Simulation summary

At the HSE06 on r2SCAN geometries level, an H atom (neighbours Zn at 1.71 Å (which has 3 O), Zn at 2.00 Å (5 O); nearest O at 2.22 and 2.42 Å) with the most spin in its sphere at interstitial H (charge 0; as H on metal; nearest metals Zn at 1.7 Å, Zn at 2.0 Å, Ga at 2.7 Å, Zn at 2.9 Å and In at 3.2 Å) in a-InGaZnO4 (remark: a learned potential made the glass; this form is never the stable one in HSE06) shows a local s spin magnetization inside the PAW sphere of 0.255 electrons. According to transition-state theory on r2SCAN+rVV10, the reaction N-H* + HfCp2Me2 → N-Hf(C5H5)2Me* + CH4 (HfCp2Me2 = bis(cyclopentadienyl)dimethylhafnium) at a full inhibitor layer of acetylacetone (enol) (bound by Hacac + NH2* → C5H7O2* + NH3; 3.4 per nm²) on amorphous Si3N4 with surface densities of 4.3 NH2 and 4.3 NH per nm² (1.16 nm² cell, gas at 10 Pa) (remark: not checked against measurements; from a constrained structure, not a true saddle; its edge-sharing tetrahedra may be unusually reactive; one patch of a glass that a learned potential made; the slab has a lower form; with estimated vibrations) has a log10 of the pre-exponential factor for the reaction from the adsorbed state in s⁻¹ at 250 °C of 10.9 and a log10[k(250 °C)/s⁻¹] for the adsorbed precursor state reacting of -66.5. At the DFT (LDA) level, the tetragonal P42/nmc phase of ZrO2 with Al (12.5% of cation sites) and Ti (6.25% of cation sites), charge-balanced by vacancies on 3.12% of the O sublattice (stress-free, one quasi-random Zr26Al4Ti2O62 cell) (remark: the same calculation in r2SCAN+rVV10 missed its lab check) shows a total energy difference with respect to the polar Pca2_1 polymorph of -56.8 meV per formula unit. According to transition-state theory on r2SCAN+rVV10, MoCl5 adsorbed on a full inhibitor layer of iodoethane (bound by EtI → C2H4* + I* + ½ H2; 2.7 per nm²), less one molecule per cell, on bare W(110) slab (1.48 nm² cell) (remark: not checked against measurements; the inhibitors move aside, over an unknown barrier; the reference layer relaxed to a lower form; with estimated vibrations) has an activation energy for molecular desorption from the Arrhenius equation at 400 °C of 5.78 eV, a log10 A (s⁻¹), molecular desorption, 400 °C of 18.7, a lg(k_des/s⁻¹), molecular desorption, T = 250 °C of -37.0, a lg(k_des/s⁻¹), molecular desorption, T = 400 °C of -24.6 and a lg(k_des/s⁻¹), molecular desorption, T = 550 °C of -16.7. According to transition-state theory on r2SCAN+rVV10, the reaction Hf-O + H2 → Hf-H + H-O of one molecule with one Hf-O bond in HfO2 (amorphous) (at one 1.92 Å bond picked for a low transition state, with the attacked Hf bonded to 7 O, and the leaving O to 2 Hf at an angle of 113° to the bond) (remark: not checked against measurements; a learned potential made the glass; other bonds change too; the search is unsure in glasses with a metal; the attacked bond doesn't fully break; a higher saddle may lie on the way; no tunnelling or back reaction) has a lg k at 400 °C (rate constant k in s⁻¹, reactant molecule already beside the bond) of 7.8, a log10 of the reaction rate per bond in s⁻¹ at 400 °C, in equilibrium with the gas at 1 bar of 1.5, a lg k at 900 °C (rate constant k in s⁻¹, reactant molecule already beside the bond) of 9.7 and a log10 of the reaction rate per bond in s⁻¹ at 900 °C, in equilibrium with the gas at 1 bar of 3.6. At the DFT (r2SCAN) level, an O atom (bonded to 3 In and 1 Zn; to 2 In and 1 Zn without the defect; 2.98 Å from the defect) at interstitial H (charge +1; as a hydroxyl; nearest metals Zn at 2.5 Å, In at 2.6 Å, In at 2.7 Å, In at 3.1 Å and Ga at 3.2 Å) in non-crystalline In–Ga–Zn oxide with [In]:[Ga]:[Zn] = 5:1:6 (remark: such values missed their lab check; a learned potential made the glass) shows a ¹⁷O C_Q of -2.06 MHz and an EFG asymmetry parameter η of 0.32. According to r2SCAN + Boltzmann transport with a constant relaxation time, Ni12K2As7 in P-6, #174 (r2SCAN structure) (remark: this method missed its lab check on Hall coefficients for a constant mean free path; the mean Hall coefficient's sign depends on the scattering that is assumed; so anisotropic that a polycrystal's value can lie far from the mean) has an ordinary Hall coefficient R_0 at 295 K in a weak field parallel to a (negative for electron-like carriers) of -2.55 ×10⁻¹⁰ m³/C, an ordinary part of the weak-field Hall coefficient at 295 K for H//c (R_H < 0 if electron-like) of 5.42 ×10⁻¹⁰ m³/C and a direction-averaged ordinary low-field Hall coefficient R_H at 295 K (negative for electrons) of 0.109 ×10⁻¹⁰ m³/C. According to r2SCAN+rVV10//rev-vdW-DF2, the reaction Ru(cyclo[CH2CHCHCHCHCH])(CO)3* → Ru(CO)3* + cyclo[CH2CHCHCHCHCH]* on Ru/Si-terminated CsCl-type RuSi(110) (remark: the same calculation in rev-vdW-DF2 missed its lab check; only an estimate, as no saddle converged) has an intrinsic activation energy of the surface step, from the adsorbed reactant of 0.48 eV.